rMS-RPBEl gives VTaSi4 [P4/nmm] ((2,2) superlattice) a density of states within about 0.4 eV of the Fermi energy of 0.360 states/eV per atom. LAK gives AuCuMg4Sr2 [Amm2] ((1,1) superlattice) a density of states within about 0.4 eV of the Fermi energy of 0.496 states/eV per atom. PBEsol+SOC predicts that Rh3Co [Pm-3m] has a density of states within about 0.4 eV of the Fermi energy of 1.478 states/eV per atom, a largest local spin magnetic moment μ_spin of 1.769 Bohr magnetons and a largest orbital moment magnitude on any atom of 0.085 Bohr magnetons. DFT-PBEsol predicts that Ru3V2Ge2 [R3m] has a density of states within about 0.4 eV of the Fermi energy of 0.381 states/eV per atom.